DFT results

Mg2Pt3Si (magnesium platinum silicide) [R-3m, #166], v_Pt^0, at the Pt-rich extreme by r2SCAN → defect formation energy 1.97 eV
V2AlN [P63/mmc], neutral Al vacancy, Al-rich by r2SCAN → defect formation energy 2.70 eV
Zr4Pt2N (zirconium platinum nitride) [Fd-3m, #227], v_N^0, at the N-rich extreme by r2SCAN → defect formation energy 4.42 eV
Ag2 Ge1 Se4 Zn1 [I-4, #82], v_Se^0, at the Se-rich extreme by r2SCAN → defect formation energy 1.93 eV
antiperovskite Ca3BiN, v_N^0, at the N-rich extreme by r2SCAN → defect formation energy 3.16 eV
gamma-Ba4Ta2O9 [P63/m, #176], v_O^0, at the O-rich extreme by r2SCAN → defect formation energy 6.04 eV
LaAuZn3 intermetallic [Cmcm, #63], v_Zn^0, at the Zn-rich extreme by r2SCAN → defect formation energy 0.84 eV
C2 Hf3 Si1 [P63/mmc, #194], v_Si^0, at the Si-rich extreme by r2SCAN → defect formation energy 1.88 eV
Ag2 Se1 Sn1 Te2 [Cmc21, #36], v_Se^0, at the Se-rich extreme by r2SCAN+rVV10 → defect formation energy 1.43 eV
La2InN [Cmcm], neutral N vacancy, N-rich by r2SCAN → defect formation energy 3.35 eV
Cr3GeN [P-421m], neutral N vacancy, N-rich by PBEsol → defect formation energy 2.84 eV
Cu1 S3 Sb1 [R-3, #148], v_Sb^0, at the Sb-rich extreme by r2SCAN+rVV10 → defect formation energy 3.73 eV
InSe3 (indium selenide) [P1, #1], v_In^0, at the In-rich extreme by r2SCAN → defect formation energy 2.43 eV
ordered CdSe0.2S0.8 [Cmc21, #36], v_Se^0, at the Se-rich extreme by r2SCAN+rVV10 → defect formation energy 2.91 eV
SrSc2O4 (strontium scandium oxide) [Cmcm, #63], v_O^0, at the O-rich extreme by r2SCAN → defect formation energy 6.78 eV
maricite-type AgMnVO4, Va_Mn^0, at the Mn-rich extreme by r2SCAN+U → defect formation energy 4.41 eV
NiGaCrO4 (nickel gallium chromium oxide) [P4122, #91], v_O^0, at the O-rich extreme by r2SCAN → defect formation energy 4.69 eV
La2ZnIrO6 (lanthanum zinc iridium oxide) [P21/c, #14], v_O^0, at the O-rich extreme by r2SCAN → defect formation energy 3.81 eV
FeNi2 intermetallic [I41/amd, #141], v_Ni^0, at the Ni-rich extreme by r2SCAN → defect formation energy 1.73 eV
TiRuSi (titanium ruthenium silicide) [Ima2, #46], v_Ti^0, at the Ti-rich extreme by r2SCAN → defect formation energy 3.30 eV
Cd2 Se1 Te2 Zn1 [Cmc21, #36], v_Cd^0, at the Cd-rich extreme by r2SCAN → defect formation energy 2.90 eV
AgCd2AlTe4 (silver cadmium aluminum telluride) [I-42m, #121], v_Te^0, at the Te-rich extreme by r2SCAN+rVV10 → defect formation energy 2.79 eV
Th3Sn2N2 (thorium tin nitride) [C2/m, #12], v_N^0, at the N-rich extreme by r2SCAN+rVV10 → defect formation energy 4.19 eV
Se4 Si1 Zn2 [I-42m, #121], v_Zn^0, at the Zn-rich extreme by r2SCAN → defect formation energy 3.52 eV